Computed values

a free-standing (111) film of 5 cation layers cut from monoclinic (P21/c) ZrO2, with 2 H2O taken up on each face per 49 Å² cell | r²SCAN+rVV10 (remark: not checked against measurements) | mean cation–OH bond distance for 1-fold coordinated OH at the surface: 2.10 angstrom | mean net Bader charge of OH attached to 1 cation at the surface: -0.68 e | mean d(M–OH) for surface OH bonded to 2 cations: 2.14 angstrom | mean Bader charge of surface μ_2-OH: -0.68 e | mean cation–H2O bond distance for 1-fold coordinated H2O at the surface: 2.23 angstrom | mean net Bader charge of H2O attached to 1 cation at the surface: 0.00 e